Q: What does HSE06 hybrid DFT give for Rh in an interstitial position in 4H-SiC in No. 186 (4H polytype, charge +2, spin 1/2, about Cs symmetry, nucleus: Si with 4 C at 1.87 to 1.89 Å, 3.74 Å from the atom with the most spin) (remark: the isotropic part lacks core polarization)?
A: The A_iso(²⁹Si) is -19.2 MHz and the anisotropic ²⁹Si hyperfine constant b (A∥ = a + 2b) is -2.09 MHz.

Task: estimate the DD-PBE0 on HSE06 geometries result for Sb on a lattice site next to Se on a lattice site in Si (charge 0, spin 1/2, about C3v symmetry, nucleus: Si with 4 Si at 2.36 Å, 5.8 Å from the atom with the most spin, mean of 6 alike) (remark: probably depends on the cell's size; the isotropic part lacks core polarization).
Answer: A_iso(²⁹Si) -20.2 MHz and anisotropic ²⁹Si hyperfine constant b (A∥ = a + 2b) -0.41 MHz